According to MS0, S2Se4V2W (Cm, no. 8) has a magnetic moment of 0.19 μB per atom.
At the BLYP level, CrMo2Pd6Zn3 (Cmmm) (remark: not the ground state) shows a magnetic moment of 0.28 μB per atom.
At the DFT-LDA level, O2V(R) ([110] axis strained uniaxially by -1%) shows a magnetic moment of 0.32 μB per atom.
At the HSEsol level, antiperovskite AlCGd3 shows a magnetic moment of 4.24 μB per atom.